According to RPBE ΔSCF on r²SCAN+rVV10 geometries, a P atom (in PH2; bonded to 2 H, and to Si and Ti of the surface) of reacted PH3 (split into PH2 (on Si and Ti) and H (on Si and Ti)) on bare (001) surface of C54-TiSi₂ (adsorbed at a surface density of 0.64 × 10¹⁴ per cm²) (remark: not checked against measurements; the thin slab distorts; the surface is metastable, as it has a lower form; other products may be lower) has a core-level P 2p3/2 binding-energy shift (relative to P bonded to 3 H in gaseous PH3, after adding the adsorbate-free surface's work function) of -3.57 eV.
According to r²SCAN ΔSCF on r²SCAN+rVV10 geometries, a P atom (bonded to 2 Si of the surface) of reacted PCl3 (split into P (on Si) and 3 × Cl (on Si)) on clean (100) surface of silicon with p(2×2) ordering of buckled dimers (adsorbed at a surface density of 0.85 × 10¹⁴ per cm²) (remark: not checked against measurements; other products may be lower) has a core-level P 2p3/2 binding-energy shift (relative to P bonded to 3 Cl in gaseous PCl3) of -6.82 eV, an initial-state part of the P 2p3/2 shift (relative to P bonded to 3 Cl in gaseous PCl3) of -3.51 eV and a final-state (screening) part of the P 2p3/2 shift (relative to P bonded to 3 Cl in gaseous PCl3) of -3.31 eV.
At the HSE06 ΔSCF on r²SCAN+rVV10 geometries level, a P atom (in PH2; bonded to 2 H, and to Si of the surface) of reacted PH3 (split into PH2 (on Si) and H (on N)) on bare β-Si₃N₄ (0001) surface (adsorbed at a surface density of 0.67 × 10¹⁴ per cm²) (remark: not checked against measurements; the surface is metastable, as it has a lower form; other products may be lower) shows a core-level P 2p3/2 binding-energy shift (relative to P bonded to 3 H in gaseous PH3) of -2.09 eV.
At the PBEsol ΔSCF on r²SCAN+rVV10 geometries level, a P atom (bonded to 3 Rh of the surface) of reacted PCl3 (split into P (on Rh) and 3 × Cl (on Rh)) on bare Rh(111) (coverage 1.01 per nm²) (remark: not checked against measurements; other products may be lower) shows a core-level P 2p3/2 binding-energy shift (relative to P bonded to 3 Cl in gaseous PCl3, after adding the adsorbate-free surface's work function) of -5.72 eV.
According to PBEsol ΔSCF on r²SCAN+rVV10 geometries, a P atom (bonded to 3 O of the surface) of reacted PCl3 (split into P (on O) and 3 × Cl (on Al)) on bare α-Al2O3(0001) (coverage 0.73 per nm²) (remark: not checked against measurements; other products may be lower) has a core-level P 2p3/2 binding-energy shift (relative to P bonded to 3 Cl in gaseous PCl3) of -1.64 eV.
According to r²SCAN ΔSCF on r²SCAN+rVV10 geometries, a P atom (in PH2; bonded to 2 H, and to 3 Ru of the surface) of reacted PH3 (split into PH2 (on Ru) and H (on Ru)) on Ru(0001), with a quarter layer of O in hcp hollows (2×2) (coverage 0.99 per nm²) (remark: not checked against measurements; other products may be lower) has a core-level P 2p3/2 binding-energy shift (relative to P bonded to 3 H in gaseous PH3, after adding the adsorbate-free surface's work function) of -2.33 eV, an initial-state part of the P 2p3/2 shift (relative to P bonded to 3 H in gaseous PH3, after adding the adsorbate-free surface's work function) of 1.60 eV and a final-state (screening) part of the P 2p3/2 shift (relative to P bonded to 3 H in gaseous PH3, after adding the adsorbate-free surface's work function) of -3.93 eV.
According to RPBE ΔSCF on r²SCAN+rVV10 geometries, a P atom (bonded to 3 H, and to Ru of the surface) of intact adsorbed PH3 on clean RuAl(110) (adsorbed at a surface density of 1.00 × 10¹⁴ per cm²) (remark: not checked against measurements; at best metastable, as a reacted form is lower) has a core-level P 2p3/2 binding-energy shift (relative to P bonded to 3 H in gaseous PH3, after adding the adsorbate-free surface's work function) of -1.88 eV.
At the HSE06 ΔSCF on r²SCAN+rVV10 geometries level, a P atom (in C4H10O3P; bonded to 3 O and C) of reacted BuPO3H2 (split into C4H10O3P (on Zr) and H (on O)) on hydroxyl-covered monoclinic ZrO₂(1̄11) with a bridging OH density of 4.5 × 10¹⁴ cm⁻² (adsorbed at a surface density of 0.75 × 10¹⁴ per cm²) (remark: not checked against measurements; other products may be lower) shows a core-level P 2p3/2 binding-energy shift (relative to P bonded to 3 O and C in gaseous BuPO3H2) of -1.45 eV.